Computed values

1. amorphous InGaZnO$_{4}$ with a low mass density of 5.24 g cm⁻³, O atom (bonded to 1 Ga and 2 Zn; 2.80 Å from the defect) at an O vacancy holding one H (charge +1; as H on metal; the missing O was bonded to 2 Ga and 1 Zn; nearest metals Ga at 1.9 Å, Zn at 2.7 Å, Ga at 3.1 Å, Zn at 3.2 Å and Ga at 3.3 Å): DFT-r2SCAN (remark: not checked against measurements; a learned potential made the glass; without the cell's charged background, about 0.2 eV higher per unit of positive charge; with the core hole its sign may differ) initial-state O 1s binding-energy shift (relative to its element's mean in the defect-free film) -0.05 eV, initial-state O 1s binding-energy shift (relative to the same atom without the defect) 0.11 eV
2. amorphous In-Ga-O with In:Ga = 3:1, O atom (bonded to 4 In; 3.80 Å from the defect) at interstitial H (charge +1; as a hydroxyl; nearest metals In at 2.5 Å, In at 2.7 Å, In at 2.7 Å, In at 2.9 Å and In at 3.0 Å): DFT-r2SCAN (remark: not checked against measurements; a learned potential made the glass; includes a lasting rearrangement of the glass; without the cell's charged background, about 0.2 eV higher per unit of positive charge; with the core hole its sign may differ) initial-state O 1s binding-energy shift (relative to its element's mean in the defect-free film) 0.31 eV, initial-state O 1s binding-energy shift (relative to the same atom without the defect) -0.20 eV
3. amorphous In-Ga-Zn-O (In:Ga:Zn = 2:1:1), O atom (neighbours Zn at 1.95 Å (which has 4 O), Zn at 2.01 Å (4 O), In at 2.04 Å (4 O), Zn at 2.34 Å (5 O); 3.06 Å from the defect) at an O vacancy (charge 0; the missing O was bonded to 3 In and 1 Zn; nearest metals Zn at 1.7 Å, In at 2.1 Å, In at 2.1 Å, In at 2.6 Å and In at 3.5 Å): DFT-r2SCAN (remark: not checked against measurements; a learned potential made the glass; with the core hole its sign may differ) initial-state O 1s binding-energy shift (relative to its element's mean in the defect-free film) 0.06 eV, initial-state O 1s binding-energy shift (relative to the same atom without the defect) -0.44 eV